formula & system & theory & remark & result \\
\hline
($\bar{1}$11) facet of monoclinic HfO$_{2}$ bearing 2.3 terminal and 2.3 bridging hydroxyl (OH) groups per square nanometer & tricarbonyl(trimethylenemethane)ruthenium adsorbed on a full inhibitor layer of (dimethylamino)trimethylsilane (bound by SiMe3(NMe2) + H* → SiC3H9* + C2H7N; 3.1 per nm²), less one molecule per cell,, 1.31 nm² cell & transition-state theory on HSE06-D3(BJ)//r2SCAN+rVV10 & not checked against measurements; the reference layer relaxed to a lower form; with estimated vibrations & log10 of the molecular desorption rate constant in s⁻¹ at 150 °C 12.6 \\
clean (100) surface of TiN & reaction C5H13O2Si* + H2O → C5H14O3Si + H* at a full inhibitor layer of trimethoxy(propyl)silane (bound by Si(nPr)(OMe)3 → SiC5H13O2* + CH3O*; 1.7 per nm²), 1.78 nm² cell, gas at 10 Pa & transition-state theory on r2SCAN+rVV10 & this method missed its lab check on layers' densities and losses; its electronic state is in doubt; other bonds change too & log10 of the backward rate constant (s⁻¹) at 250 °C 2.8; Arrhenius activation energy for desorption of the gaseous product at 250 °C 1.25 eV; log10 of the frequency factor for desorption of the gaseous product in s⁻¹ at 250 °C 21.2; lg(k$_{des}$/s⁻¹) for gaseous product desorption, T = 250 °C 9.2 \\
Si(100)-(2×1), with one H on each dimer atom, carrying the product of Mo(MeCp)(CO)2(NO) → Mo(MeCp)(CO)(NO)* + CO & reaction MoH(MeCp)(CO)(NO)* + H2 → MoH2(CO)(NO)* + MeCpH, 1.18 nm² cell, gas at 10 Pa & transition-state theory on optB88-vdW//r2SCAN+rVV10 & not checked against measurements; a lower path may exist & activation energy of the reaction from the adsorbed state, from the local Arrhenius slope at 250 °C 1.43 eV; log10 of the first-order rate constant for reaction of the adsorbed species, in s⁻¹, at 250 °C -4.7; log10 of the site-normalised forward rate (s⁻¹) at 250 °C, reverse step neglected -11.3 \\
bare Mo(110) slab & reaction C6H17N2Si* → CH2* + C5H15N2Si* at a full inhibitor layer of bis(dimethylamino)dimethylsilane (bound by SiMe2(NMe2)2 → SiC6H17N2* + ½ H2; 2.0 per nm²), 1.54 nm² cell & transition-state theory on rev-vdW-DF2//r2SCAN+rVV10 & r2SCAN+rVV10 missed its lab check on layers' densities and losses; faster ways of decomposing weren't searched; the product can fall back, so it assumes a further step that takes 1 s; the products may lie far above their lowest places; with estimated vibrations & log10 of the site-normalised net rate (s⁻¹) at 150 °C, parallel reactions not considered 3.8; log10 of the site-normalised net rate (s⁻¹) at 250 °C, parallel reactions not considered 2.9; log10 of the site-normalised net rate (s⁻¹) at 350 °C, parallel reactions not considered 2.3; log10 of the site-normalised net rate (s⁻¹) at 450 °C, parallel reactions not considered 1.9 \\
bare W(110) slab & H2O adsorbed on a full inhibitor layer of butylamine (bound by BuNH2 → C4H10N* + ½ H2; 6.1 per nm²), 1.48 nm² cell & r2SCAN+rVV10 & this method missed its lab check on layers' densities and losses & non-dissociative adsorption energy (negative if bound) -0.11 eV \\
amorphous SiO$_{2}$ film surface with an areal OH density of 4.1/nm² & reaction O-H* + TiBr4 → O-TiBr3* + HBr at a full inhibitor layer of (dimethylamino)trimethylsilane (bound by SiMe3(NMe2) + H* → SiC3H9* + C2H7N; 2.8 per nm²), 1.45 nm² cell, gas at 10 Pa & transition-state theory on r2SCAN+rVV10 & not checked against measurements; one patch of a glass that a learned potential made; the slab has a lower form; with estimated vibrations & log10 of the site-normalised net rate (s⁻¹) at 250 °C, parallel reactions not considered -16.7; log10 of the site-normalised net rate (s⁻¹) at 400 °C, parallel reactions not considered -13.2; log10 of the site-normalised net rate (s⁻¹) at 550 °C, parallel reactions not considered -10.9 \\
amorphous Al2O3 with 7.2 OH per nm² & reaction C5H7O2* + H2O → Hacac + OH* at a full inhibitor layer of acetylacetone (enol) (bound by Hacac + OH* → C5H7O2* + H2O; 3.6 per nm²), 1.11 nm² cell & r2SCAN+rVV10 & one patch of a glass that a learned potential made; the slab has a lower form & d_O-Al (new bond, product state) 1.87 angstrom \\
bare Ru(0001) slab & H2O adsorbed on a full inhibitor layer of octylphosphonic acid (bound by OctPO3H2 → PC8H18O3* + ½ H2; 5.7 per nm²), 1.57 nm² cell & optB88-vdW//r2SCAN+rVV10 & r2SCAN+rVV10 missed its lab check on layers' densities and losses; includes a rearrangement of the surface & non-dissociative adsorption energy (negative if bound) -0.97 eV \\
amorphous MoO3 with 4.1 OH per nm² (a model of molybdenum's native oxide), carrying the product of Mo(cht)(CO)3 → Mo(cht)(CO)2* + CO & reaction Mo(cht)(CO)2* + H2 → MoH(cht)(CO)2* + H* (with that H on an atom that held the fragment), 1.46 nm² cell & rev-vdW-DF2//r2SCAN+rVV10 & not checked against measurements; a higher saddle may lie on the way; a lower path may exist; a spin crossing wasn't calculated; one patch of a glass that a learned potential made; the precursor's own reaction is doubtful; the reference surface relaxed to a lower form; the surface rearranged as it relaxed & transition-state level, with the zero of energy at the separated reactants 1.74 eV \\
a-Si$_{3}$N$_{4}$ with an areal density of 4.3 per nm² for NH$_{2}$ and 4.3 per nm² for NH & reaction [C8H18O3P]* + Mo(CO)6 → [C8H18O3P]Mo(CO)5* + CO at a full inhibitor layer of octylphosphonic acid (bound by OctPO3H2 + NH2* → PC8H18O3* + NH3; 4.3 per nm²), 1.16 nm² cell, gas at 10 Pa & transition-state theory on HSE06-D3(BJ)//r2SCAN+rVV10 & not checked against measurements; from a constrained structure, not a true saddle; its edge-sharing tetrahedra may be unusually reactive; one patch of a glass that a learned potential made; the slab has a lower form; with estimated vibrations & activation energy of the reaction from the adsorbed state, from the local Arrhenius slope at 250 °C 4.84 eV; log10 of the first-order rate constant for reaction of the adsorbed species, in s⁻¹, at 250 °C -34.4; decadic logarithm of the reaction probability per incident molecule at 250 °C -46.9 \\